Simulation summary

* intermetallic Ta3Ru (Fm-3m): PET-MAD-S 1.6 (machine-learned potential) E_form -0.19 eV/atom
* Ti2S3Se (C2/m): vdW-DF-C09 (remark: doubtful: it includes the strain energy of another functional's geometry) E_form -1.52 eV/atom